DFT results

Q: What does DFT-r2SCAN give for InGa3Al4N2Sb6 (space group Cm)?
A: The ρ is 4.702 g/cm^3, the average nearest-neighbor distance is 2.400 Å, the unit-cell edge length a is 26.52 Å, the b-axis lattice constant is 4.245 Å, the c-axis lattice parameter is 7.580 Å and the interaxial angle β in the conventional cell is 99.85 degrees.